Simulation summary

WMo2 in P-3m1 was studied in r²SCAN, where its mean interband ε2 from 800 to 2500 nm equals 20. C4H3BrClN3 in P21/c was studied in r2SCAN+rVV10, where its mean Bader charge (C) equals 0.77 e, its mean Bader charge (H) equals 0.37 e, its mean Bader charge (N) equals -1.30 e, its mean Bader charge (Br) equals -0.03 e and its mean Bader charge (Cl) equals -0.24 e.